Computed values

Q: What does rev-vdW-DF2 give for orthorhombic ReMo2WS8 (Pmm2) (-2.4% uniaxial strain along [010])?
A: The longest W–X distance (X = first-shell neighbor) is 2.412 Å and the mean lateral strain ε_lat is 0.177 %.

Q: What does r2SCAN+D3(BJ) give for monoclinic W4SeTe7 (Pm) (+1.5% biaxial strain in the (001) plane)?
A: The longest W–X distance (X = first-shell neighbor) is 2.918 Å and the ε_zz (z normal to the (001) plane) is -1.783 %.

Q: What does DFT (PBEsol) give for orthorhombic WNb (Cmmm)?
A: The longest W–X distance (X = first-shell neighbor) is 2.779 Å.

Q: What does PBE+D3(BJ) give for monoclinic MoWS2Te2 (Pm) (+1.6% uniaxial strain along [010])?
A: The longest W–X distance (X = first-shell neighbor) is 2.948 Å and the mean lateral strain ε_lat is -0.542 %.

Task: estimate the DFT (PBE) result for orthorhombic WTaN2 (Pmm2) (-1.5% biaxial strain in the (100) plane).
Answer: longest W–X distance (X = first-shell neighbor) 2.205 Å and ε_zz (z normal to the (100) plane) 0.763 %

Q: What does DFT (PBE) give for monoclinic WZnO4 (P2/c) (-1% biaxial strain in the (100) plane)?
A: The longest W–X distance (X = first-shell neighbor) is 2.146 Å and the ε_zz (z normal to the (100) plane) is 0.949 %.

Task: estimate the DFT (PBE) result for orthorhombic WTiO5 (Pmn2_1) (+0.5% biaxial strain in the (001) plane).
Answer: longest W–X distance (X = first-shell neighbor) 2.204 Å and ε_zz (z normal to the (001) plane) -0.408 %

Q: What does PBE+D3(BJ) give for orthorhombic MoWSSe3 (Pmn2_1) (+1% biaxial strain in the (010) plane)?
A: The longest W–X distance (X = first-shell neighbor) is 2.536 Å and the ε_zz (z normal to the (010) plane) is -0.376 %.

Task: estimate the DFT (r2SCAN) result for monoclinic WHfO5 (C2) (+2.4% biaxial strain in the (100) plane).
Answer: longest W–X distance (X = first-shell neighbor) 2.118 Å and ε_zz (z normal to the (100) plane) -1.093 %

Q: What does PBE+D3(BJ) give for monoclinic MoWNbS6 (Cm) (+1% biaxial strain in the (100) plane)?
A: The longest W–X distance (X = first-shell neighbor) is 2.422 Å and the ε_zz (z normal to the (100) plane) is -0.848 %.

Task: estimate the rev-vdW-DF2 result for WMo3O12 (Pm) (-1.5% biaxial strain in the (001) plane).
Answer: longest W–X distance (X = first-shell neighbor) 2.008 Å and ε_zz (z normal to the (001) plane) 2.529 %

Q: What does DFT (r2SCAN) give for monoclinic W6Ta (C2/m) (-1.2% biaxial strain in the (001) plane)?
A: The longest W–X distance (X = first-shell neighbor) is 2.781 Å and the ε_zz (z normal to the (001) plane) is 0.968 %.

Task: estimate the DFT (PBEsol) result for orthorhombic MoW (Imma) (-1.2% uniaxial strain along [010]).
Answer: longest W–X distance (X = first-shell neighbor) 2.733 Å and mean lateral strain ε_lat 0.372 %

Task: estimate the DFT (r2SCAN) result for monoclinic W2NbTaC4 (P2/m) (-0.5% biaxial strain in the (100) plane).
Answer: longest W–X distance (X = first-shell neighbor) 2.197 Å and ε_zz (z normal to the (100) plane) 0.435 %

Q: What does r2SCAN+D3(BJ) give for NbW2MoSe8 (Pmm2) (+1.5% biaxial strain in the (010) plane)?
A: The longest W–X distance (X = first-shell neighbor) is 2.552 Å and the ε_zz (z normal to the (010) plane) is -0.616 %.

Task: estimate the PBE+D3(BJ) result for monoclinic W3NbS7Se (Pm) (-2% biaxial strain in the (001) plane).
Answer: longest W–X distance (X = first-shell neighbor) 2.528 Å and ε_zz (z normal to the (001) plane) 0.604 %